First-principles data

compound  space group  case  theory  remark  result
As1 I1 Pb2  R-3m  -  r2SCAN meta-GGA  -  energy of formation -0.5 eV per atom
Ta4CN  I-4m2  -  DFT-LDA  -  density of states within about 0.2 eV of the Fermi level 0.769 states/eV per atom
Cd1 F6 Pb1  R-3  -  r2SCAN meta-GGA  without LO-TO splitting  top optical phonon 540 cm⁻¹
ordered Cd<sub>0.75</sub>Hg<sub>0.25</sub>Te  R3m  -  GGA-PBEsol  -  volume 34 Å³ per atom
C1 N1 Ru2 W2  I-4m2  -  GGA-PBEsol  -  lowest optical phonon at the zone centre (negative if imaginary) -81.30 cm⁻¹
Bi3 Br2 I1 Sr6  C2/m  +4.5% (001) biaxial strain  HSE06 hybrid DFT  without LO-TO splitting  top optical phonon 123 cm⁻¹
SrRh2As2  P3221  -  GGA-PBEsol  -  lowest optical phonon at the zone centre (negative if imaginary) 82.42 cm⁻¹
Ba1 F1 Sc1 Si1  P4/nmm  +1.5% (100) biaxial strain, out-of-plane dimension fixed  r2SCAN meta-GGA  -  calculated smallest direct gap 0.886 eV
Al3PSb2  P3m1  -  HSE06 hybrid DFT  -  energy of formation -0.3 eV per atom
PtIn2  Fm-3m  +1.5% shear strain between [110] and [001]  HSE06 hybrid DFT  -  lowest optical phonon at the zone centre (negative if imaginary) 133.5 cm⁻¹
In3 Mg2 Pd2 Sr1  Cm  -  optB88-vdW  -  density of states within about 0.4 eV of the Fermi level 0.446 states/eV per atom
Ge1 Mn1 Rb2 S4  I-42m  -  HSE06 hybrid DFT  -  highest zone-centre vibration of the computed cell 395.3 cm⁻¹; largest spin moment on one atom 4.516 μB
Bi1 O1 S2 Sb1  P4/nmm  +3% (001) biaxial strain  rVV10  -  lowest optical phonon at the zone centre (negative if imaginary) -160.3 cm⁻¹
S1 Se2 Y2  Immm  -  r2SCAN meta-GGA  -  lattice constant a 3.987 Å; lattice constant b 5.671 Å; lattice constant c 12.34 Å; density 4.377 g/cm³; mean distance to the nearest neighbour 2.798 Å; shortest distance from Y to its first shell of neighbours 2.771 Å
ordered MgPbS<sub>0.5</sub>Se<sub>1.5</sub>  P3m1  same cell size and shape as Mg<sub>2</sub>Cd<sub>2</sub>SSe<sub>3</sub>  HSE06 hybrid DFT  -  calculated smallest direct gap 2.130 eV
Ru2 Si1  Fm-3m  -  PBEsol+SOC  -  calculated band gap 0.0 eV